DFT results

tetragonal double perovskite barium yttrium tantalate, partner: Al(001), face: (0 0 1) / r2SCAN with HSE06's edges / Schottky barrier for electrons against Al(001) by r2SCAN with HSE06's edges: 1.50 eV / Schottky barrier for holes against Al(001) by r2SCAN with HSE06's edges: 3.59 eV